First-principles data

optPBE-vdW gives a gallium-on-germanium substitution in rhombohedral CrRuFeGe (space group No. 160) (1 out of 8) (remark: doubtful) a total spin moment m$_{s}$ of the cell of 0.055 μ_B and a maximum site-projected spin moment of 1.967 μ_B. r2SCAN meta-GGA predicts that an arsenic-on-sulfur substitution in rhombohedral NaIrS$_{2}$ (space group No. 166) (1 out of 26) has a total spin moment m$_{s}$ of the cell of 1 μ_B and a maximum site-projected spin moment of 0.144 μ_B. DFT-LDA gives a neutral fluorine-site vacancy (next to 2 Y) in orthorhombic NaLiY$_{2}$F$_{8}$ (space group No. 63) (supercell of 24 atoms) a total spin moment m$_{s}$ of the cell of 1 μ_B and a maximum site-projected spin moment of 0.350 μ_B. r2SCAN meta-GGA gives an yttrium-on-calcium substitution in monoclinic CaC$_{2}$N$_{2}$S$_{2}$ (space group No. 15) (dopant: Y, 25%) (remark: doubtful) a total spin moment m$_{s}$ of the cell of 0.333 μ_B and a maximum site-projected spin moment of 0.061 μ_B. r2SCAN meta-GGA gives a neutral cobalt-site vacancy in heterogenite (HCoO$_{2}$) (space group No. 166) (supercell of 64 atoms) a total spin moment m$_{s}$ of the cell of 3 μ_B. r2SCAN meta-GGA predicts that a neutral O vacancy (site 4 of 4) in Gd2Si2O7 (space group P21/c) (44-atom cell) has a total spin moment m$_{s}$ of the cell of 56 μ_B and a maximum site-projected spin moment of 6.922 μ_B. HSE06 hybrid DFT gives a neutral chlorine self-interstitial in orthorhombic EuCl$_{2}$ (europium dichloride) (space group No. 62) (supercell of 24 atoms) a total spin moment m$_{s}$ of the cell of 55 μ_B and a maximum site-projected spin moment of 6.926 μ_B. DFT (PBEsol) predicts that a selenium-on-chlorine substitution in rhombohedral KClF$_{6}$ (space group No. 148) (1 out of 4) has a total spin moment m$_{s}$ of the cell of 1 μ_B and a maximum site-projected spin moment of 0.161 μ_B.